DFT results

| compound | system | functional | d$_{min}$(H_ads-Ir_surf) [Å] |
|---|---|---|---|
| atomic H adsorbed on Ir(111), with a quarter layer of O in fcc hollows (2×2) | coverage 0.98 per nm² | r2SCAN+rVV10 | 1.58 |